Computed values

bare Ir(111), surface Ir atom (bonded to 9 Ir, and to Ti of the adsorbate; 0.1 Å above the adsorbate-free surface's top heavy atom; one of 3 alike) beside the adsorbed product of the step TiCl3* → TiCl2* + Cl* (earlier: TiCl4 dissociates at its bond to Cl), coverage 0.98 per nm² by r²SCAN ΔSCF on r²SCAN+rVV10 geometries (remark: its lab check passed, but had no case like this; the product may have lower forms) => Fermi-referenced Ir 4f7/2 XPS binding energy calibrated to a single measured peak 60.49 eV, Ir 4f7/2 CLS relative to the substrate component -0.32 eV, Ir 4f7/2 CLS in the initial-state approximation, relative to the substrate peak -0.48 eV, final-state (screening) contribution to the Ir 4f7/2 binding energy shift from the substrate line 0.16 eV